Computed values

Formula  Case  Method  Remark  Bond length averaged over all bonds from a second-atomic-layer Al atom to the host lattice [Å]  Mean Al–host bond length at a layer-3 site under a dimer row [Å]  Mean host–Al bond length for substitutional Al in the fourth atomic layer under a dimer row [Å]
bare Si(001)-(2×1) surface, biaxial strain −1.5%  neutral Al atom on Si's site, slab model with a 2.29 nm² lateral cell  r2SCAN+rVV10  includes a rearrangement of the surface  2.47  2.64  2.47